First-principles data

Mg3RhAg (C2/c), Li substituting for Mg (next to 2 Ag, 9 Mg and 3 Rh), 1 in 18
functional: PET-OMat-S (machine-learned potential)
ΔE_sub: 0.20 eV

ZnIn3AsSe4 (P1), Hf-for-In substitution (site 2 of 3), on 1 of 12 sublattice sites
functional: r²SCAN+D3(BJ)-ATM
remark: doubtful: it includes the strain energy of another functional's geometry
ΔE_sub: -0.05 eV

MgYAu4Zn2 (R-3m), Sc-for-Y substitution, on 1 of 4 sublattice sites
functional: r²SCAN
ΔE_sub: 0.51 eV

Nb5WC3 (P3m1), Mo substituting for W, 1 in 4
functional: HSE
ΔE_sub: -0.10 eV

Si5GeSn4 (I-4m2), P substituting for Si (site 3 of 3), 1 in 15
functional: r²SCAN
ΔE_sub: 0.29 eV

YRhBC (P4/nmm), N-for-C substitution, on 1 of 8 sublattice sites
functional: r²SCAN+D3(BJ)-ATM
ΔE_sub: -2.98 eV

NaCuZrS3 (Cmcm), Ag-for-Cu substitution, on 1 of 6 sublattice sites
functional: GGA-PBEsol
ΔE_sub: 0.90 eV

Sc5Ir6Sn (C2/m), Ti-for-Sc substitution (site 2 of 3), on 1 of 10 sublattice sites
functional: MACE-MPA-0 (machine-learned potential)
ΔE_sub: 0.54 eV

Pd3TlH (Pm-3m), Hg-for-Tl substitution, on 1 of 7 sublattice sites
functional: rMS-RPBEl
remark: doubtful: it includes the strain energy of another functional's geometry
ΔE_sub: 0.32 eV

La2Mn3RhP4 (P-4m2), Cu-for-Mn substitution (site 3 of 3), on 1 of 9 sublattice sites
functional: WC
remark: doubtful: it includes the strain energy of another functional's geometry
ΔE_sub: 2.79 eV

Ni2InBi (P-6m2), Sb-for-Bi substitution (site 1 of 2), on 1 of 9 sublattice sites
functional: GGA-PBEsol
ΔE_sub: -0.68 eV

La2PtAs2 (P63/mmc), Sn-for-As substitution (6-fold site), on 1 of 12 sublattice sites
functional: PET-OMAD-S (machine-learned potential)
ΔE_sub: 1.73 eV

MgTe (F-43m), Cl substituting for Te, 1 in 16
functional: HSE
remark: doubtful: it includes the strain energy of another functional's geometry
ΔE_sub: 1.06 eV

InBiS, I-for-S substitution in a sheet, on 1 of 12 sublattice sites
functional: PBEsol+D3(BJ)
remark: doubtful: it includes the strain energy of another functional's geometry
ΔE_sub: 0.74 eV

trirutile magnesium tantalate, Cu-for-Mg substitution, on 1 of 4 sublattice sites
functional: HSE
remark: doubtful: it includes the strain energy of another functional's geometry
ΔE_sub: 4.92 eV

CaAu2Al (P63/mmc), Hf-for-Ca substitution, on 1 of 8 sublattice sites
functional: mBEEF
ΔE_sub: 1.06 eV

TiNi4Cu (F-43m), Hf-for-Ti substitution, on 1 of 4 sublattice sites
functional: optB86b-vdW
remark: doubtful: it includes the strain energy of another functional's geometry
ΔE_sub: -0.71 eV

Cd4Zn2Se5Te (P3m1), P substituting for Se (site 2 of 5), 1 in 15
functional: vdW-DF-C09
remark: doubtful: it includes the strain energy of another functional's geometry
ΔE_sub: 1.55 eV

half-Heusler TiPtGe, Ta-for-Ge substitution, on 1 of 8 sublattice sites
functional: GGA-PBEsol
ΔE_sub: 3.54 eV

SrCu2O2 (I41/amd), Pt-for-Cu substitution, on 1 of 12 sublattice sites
functional: r²SCAN
ΔE_sub: 1.00 eV

B8N3P4As (Pmm2), Ge substituting for B (site 1 of 6), 1 in 32
functional: DFT-LDA
remark: doubtful: it includes the strain energy of another functional's geometry
ΔE_sub: 2.83 eV

Ag2ZnGeTe4 (I-4), Bi-for-Te substitution, on 1 of 16 sublattice sites
functional: MACE-MPA-0 (machine-learned potential)
ΔE_sub: 1.00 eV

Ti2NiB2 (P4/mbm), Co substituting for Ni, 1 in 8
functional: HSE
ΔE_sub: 0.21 eV

Ba2Nb5O9 (P4/mmm), La substituting for Ba, 1 in 4
functional: SOGGA
ΔE_sub: 0.48 eV

RbZnP (P-6m2), Ge substituting for P, 1 in 12
functional: PBEsol+D3(BJ)
remark: doubtful: it includes the strain energy of another functional's geometry
ΔE_sub: 1.71 eV

In5AlN5As (P3m1), Zn-for-Al substitution, on 1 of 4 sublattice sites
functional: MACE-MPA-0 (machine-learned potential)
ΔE_sub: 2.27 eV

Hf4RhZn (P4/mmm), Ti-for-Hf substitution (13-fold site), on 1 of 16 sublattice sites
functional: OFR2
remark: doubtful: it includes the strain energy of another functional's geometry
ΔE_sub: 0.19 eV

YRhAl4Ge2 (R-3m), Co substituting for Rh, 1 in 4
functional: MACE-MPA-0 (machine-learned potential)
ΔE_sub: 0.92 eV

Y2CSe (P63/mmc), As substituting for C, 1 in 8
functional: HSE
remark: doubtful: it includes the strain energy of another functional's geometry
ΔE_sub: -1.83 eV

CaCu4Si3 (P4/mmm), Pb-for-Si substitution (5-fold site), on 1 of 12 sublattice sites
functional: SevenNet-0 (machine-learned potential)
ΔE_sub: 1.05 eV

Ta3W3Mo (R3m), Re-for-Mo substitution, on 1 of 4 sublattice sites
functional: r²SCAN+rVV10
ΔE_sub: -0.53 eV

Ru3Rh (P63/mmc), Mn-for-Ru substitution, on 1 of 18 sublattice sites
functional: r²SCAN+rVV10
ΔE_sub: -0.39 eV